DFT results

We ran LDA on a neutral Mo vacancy in 2H-MoSe2 (P63/mmc) (24-atom cell, Mo-rich) (remark: doubtful: it includes the strain energy of another functional's geometry) and found that its defect formation energy is 5.5 eV.

We ran PET-MAD-S 1.6+D3(BJ) (machine-learned potential) on the neutral Se_S defect in ordered WS0.5Se1.5 (P3m1, No. 156) (24-atom cell, from the pure elements) and found that its defect formation energy is 0.5 eV.

When the neutral Al_As defect in ordered AlAs0.5Sb0.5 (P3m1, No. 156) (36-atom cell, from the pure elements) is calculated with SevenNet-l3i5+D3(BJ) (machine-learned potential), the defect formation energy is 2.5 eV.

When the neutral As_In defect in Al3InPAs3 (Amm2, No. 38) (32-atom cell, from the pure elements) is calculated with PBE (remark: doubtful: it includes the strain energy of another functional's geometry), the defect formation energy is 1.6 eV.

We ran PET-MAD-S 1.6+D3(BJ) (machine-learned potential) on a neutral Al-on-Ga antisite in GaAlSb2 (R3m) (28-atom cell, from the pure elements) and found that its defect formation energy is 0.0 eV.

We ran PBEsol+D3(BJ) on the neutral Cd_i defect in ordered Cd0.75Zn0.25Te (P-43m, No. 215) (32-atom cell, from the pure elements) (remark: doubtful: it includes the strain energy of another functional's geometry) and found that its defect formation energy is 1.4 eV.

When the neutral Ga_Cu defect in chalcopyrite CuGaSe2 (I-42d, No. 122) (32-atom cell, from the pure elements) is calculated with PBEsol+D3 (remark: doubtful: it includes the strain energy of another functional's geometry), the defect formation energy is 1.5 eV.

We ran r2SCAN+SOC on the neutral V_Nb defect (site 1 of 2) in ordered Ta0.4Nb0.6N (P-6m2, No. 187) (40-atom cell, from the pure elements) (remark: doubtful: it includes the strain energy of another functional's geometry) and found that its defect formation energy is 4.0 eV.

When a neutral I-on-Br antisite in Sn2BrI3 (P3m1) (24-atom cell, from the pure elements) is calculated with PBE+D3(BJ), the defect formation energy is 0.3 eV.

When a neutral P-on-In antisite in InGa2AlP4 (Amm2) (32-atom cell, from the pure elements) is calculated with r2SCAN, the defect formation energy is 2.6 eV.

When the neutral Si_Ta defect (site 2 of 2) in Ta3NbSi4C8 (I-4m2, No. 119) (32-atom cell, from the pure elements) is calculated with PET-OMat-S (machine-learned potential), the defect formation energy is -0.7 eV.

When the neutral V_O defect (site 1 of 4) in LiGeNbO5 (Pnma, No. 62) (32-atom cell, from the pure elements) is calculated with MACE-MPA-0+D3(BJ) (machine-learned potential), the defect formation energy is 3.8 eV.

When the neutral Vac_Mg defect in magnesium vanadium chromium oxide MgVCrO4 (Imma, No. 74) (28-atom cell, from the pure elements) is calculated with optB88-vdW (remark: doubtful: it includes the strain energy of another functional's geometry), the defect formation energy is 4.0 eV.

When the neutral V_Rh defect in α-Rh2O3 (40-atom cell, Rh-rich) is calculated with SevenNet-0 (machine-learned potential), the defect formation energy is 0.9 eV.

We ran PW91 on the neutral V_Cu defect in stannite Cu2ZnSnS4 (32-atom cell, from the pure elements) (remark: doubtful: it includes the strain energy of another functional's geometry) and found that its defect formation energy is 0.6 eV.

We ran PBE on the neutral Al_Sb defect in Al3AsSb2 (Cm, No. 8) (under -1% of biaxial strain in the (001) plane, 30-atom cell, from the pure elements) (remark: doubtful) and found that its defect formation energy is 2.4 eV.

When the neutral Zr_Ti defect in ordered Zr0.5Ti0.5O2 (Pnc2, No. 30) (24-atom cell, from the pure elements) is calculated with PBEsol (remark: doubtful), the defect formation energy is -0.9 eV.

We ran PET-MAD-S 1.6 (machine-learned potential) on the neutral V_Ge defect in GeSb2Se4 (R3m, No. 160) (28-atom cell, from the pure elements) (remark: doubtful: it includes the strain energy of another functional's geometry) and found that its defect formation energy is 1.0 eV.

When a neutral Al vacancy (site 5 of 5) in WMoAl10 (P312) (36-atom cell, from the pure elements) is calculated with SCAN (remark: doubtful: it includes the strain energy of another functional's geometry), the defect formation energy is 2.2 eV.

We ran LDA on the neutral Cd_Mg defect (site 1 of 3) in magnesium cadmium zinc oxide Mg6CdZnO8 (P4/mmm, No. 123) (32-atom cell, from the pure elements) (remark: doubtful: it includes the strain energy of another functional's geometry) and found that its defect formation energy is 3.3 eV.

When a neutral As interstitial in Al4P3As (Cm) (48-atom cell, from the pure elements) is calculated with PET-MAD-S 1.6 (machine-learned potential), the defect formation energy is 3.7 eV.

We ran PET-OMAD-S (machine-learned potential) on a neutral W vacancy (site 1 of 2) in W4MoN5 (P-6m2) (40-atom cell, from the pure elements) and found that its defect formation energy is -2.3 eV.

When a neutral C interstitial in Ge7C (P3m1) (32-atom cell, C-rich) is calculated with r2SCAN, the defect formation energy is 0.9 eV.

We ran PBE on a neutral Ga vacancy in In2GaP3 (P3m1) (24-atom cell, from the pure elements) (remark: doubtful: it includes the strain energy of another functional's geometry) and found that its defect formation energy is 3.8 eV.